Computed values

[AM05] Ba4Rh2Ag in I-42d, #122, In_Ag, 1-in-4 replacement: electronic DOS in a window of about ±0.4 eV centered on the Fermi energy = 0.513 states/eV per atom
[LDA] VPt3Te8 in P-3m1, neutral Te vacancy (site 1 of 4), 36-atom cell: electronic DOS in a window of about ±0.4 eV centered on the Fermi energy = 0.512 states/eV per atom, spin polarisation in the vicinity of the Fermi level = 37.01 %, net spin magnetic moment per cell = 5.923 μ_B, largest atomic spin magnetic moment = 1.880 μ_B
[PBEsol] HfTi2NbN4 in P4mm, As substituting for N (next to 1 Hf, 4 Nb and 1 Ti), 1 in 16: electronic DOS in a window of about ±0.4 eV centered on the Fermi energy = 0.384 states/eV per atom
[LDA] Sr2Zn3InGe4 in P-4m2, #115, Si_Ge (site 3 of 3), 25% Si substitution: electronic DOS in a window of about ±0.4 eV centered on the Fermi energy = 0.251 states/eV per atom